DFT results

Calculations on olivine-type lithium lutetium orthosilicate with HSE06, on the structure from r2SCANh, of the electrons alone, at long wavelengths yield a HSE06 refractive index of 1.711 and a HSE06 birefringence of 0.034.

With r2SCAN+rVV10, we obtain for triclinic Bi2OI4 (100) (P-1, triclinic) an ionization energy of 6.46 eV.

Calculations on cubic sodium azide (NaN3) (Pa-3, cubic) with r2SCAN meta-GGA yield a calculated Eg (direct) of 5.56 eV.

Calculations on monoclinic Gd2W4O15 (P2_1/c, monoclinic) with r2SCAN, with HSE06's ε∞ yield a static relative permittivity of 8.1.

Calculations on cubic LiCuSe (F-43m, cubic) with r2SCAN meta-GGA yield a bulk elastic modulus of 61 GPa.

Calculations on NaScS2 (R-3m) (temperature: 300) with HSE06 hybrid DFT yield a phonon thermal conductivity in the direction of highest conductivity at 300 K from HSE06 Boltzmann transport calculations of 7.59 W m⁻¹ K⁻¹, an orientation-averaged phonon thermal conductivity at 300 K excluding phonon-isotope scattering (BTE with the HSE06 hybrid functional) of 6.04 W m⁻¹ K⁻¹, a τ_4ph⁻¹/τ_tot⁻¹ for heat-carrying phonons at T = 300 K (HSE06, Boltzmann equation) of 15.4 %, a HSE06 BTE mean free path Λ50 at 50% thermal conductivity accumulation at 300 K of 12.5 nm, an a-axis lattice thermal conductivity at 300 K (BTE, HSE06) of 7.59 W m⁻¹ K⁻¹ and a b-axis lattice thermal conductivity at 300 K (HSE06, phonon BTE) of 7.59 W m⁻¹ K⁻¹.

With r2SCAN meta-GGA, we obtain for WPd4 (I4/m) a modulus of rigidity of 86 GPa and a Young modulus of 229 GPa.

With r2SCAN meta-GGA, we obtain for spinel GeSi2N4 a formation energy from the elements of -0.80 eV/atom.

Calculations on Ga8Ge2As8H9Cl8F (P3m1) with r2SCAN with independent particles and HSE06's gap, where absorption reaches 1 per μm yield an E(α = 1 μm⁻¹) of 1.61 eV.

With HSEsol, of the electrons alone, at long wavelengths, we obtain for orthorhombic BeAl3As3Te (Pmn2_1, orthorhombic) a birefringence of 0.073 and an index of refraction (n) of 2.838.

Calculations on tetragonal LiZn2InTe4 (I-4, tetragonal) with HSE06 hybrid DFT yield a net spin moment of 0.00 μB/atom.

Calculations on orthorhombic Sn3SbO8 (Immm, orthorhombic) with r2SCAN meta-GGA yield a mass per unit volume of 6.73 g/cm^3, an energy above the convex hull of competing phases of 76 meV atom⁻¹, a cohesion energy of 4.62 eV/atom and a total density of states (TDOS) at EF of 0.12 per eV per atom.

With r2SCAN with independent particles and HSE06's gap, at long wavelengths, we obtain for monoclinic Be2In2Si2O7 (Pc, monoclinic) a Δn(ω→0) in the IPA of 0.220 and an index of refraction n(λ → ∞) at the independent-particle level of 1.94.

Calculations on Sn3TeSe2 (P21/c) with r2SCAN+rVV10 yield a bulk elastic modulus of 28 GPa.

Calculations on Ti2CdC MAX phase with DFT (PBEsol) yield a bulk elastic modulus of 127 GPa.

With r2SCAN+rVV10, we obtain for cubic calcium dioxide (CaO2) (Pa-3, cubic) a bulk elastic modulus of 104 GPa.

Calculations on cubic LiTiIrSn (F-43m, cubic) with r2SCAN+rVV10 with the gap of HSE06, with independent particles yield a max. principal RI (λ = 1550 nm) of 4.10.

With r2SCAN meta-GGA, we obtain for rhombohedral Na3Sc2Se3 (R-3m, rhombohedral) an average volume per atom of 26.9 Å^3/atom.

Calculations on tetragonal HfZr3O8 (I-42m, tetragonal) with r2SCAN meta-GGA yield a modulus of rigidity of 67 GPa and a Young modulus of 180 GPa.

Calculations on trigonal Zn2NOF5 (P31m, trigonal) with HSE06+D3 yield a calculated band gap of 3.37 eV.

Calculations on TiWGe2Si2 (F222) with r2SCAN meta-GGA yield a net spin moment of 0.00 μB/atom.

With r2SCAN meta-GGA, we obtain for tetragonal CoNi2Cu (P4/mmm, tetragonal) an average volume per atom of 10.9 Å^3/atom.

With r2SCAN+rVV10, we obtain for cubic Tl3AsTe3 (P2_13, cubic) a modulus of rigidity of 8 GPa and a Young modulus of 22 GPa.

Calculations on monoclinic SmTm9Bi2Pt2Sn7Ge2SiO42 (C2/m, monoclinic) with r2SCAN meta-GGA yield a formation energy from the elements of -2.59 eV/atom.